Simulation summary

PET-OMat-S (machine-learned potential) gives BaCa3Sn4Zn4 (C2/m) (remark: doubtful: the cell and its end members may not have kept one structure) a mixing energy relative to BaZnSn and CaZnSn in the P63/mmc structure of 11.46 meV/atom.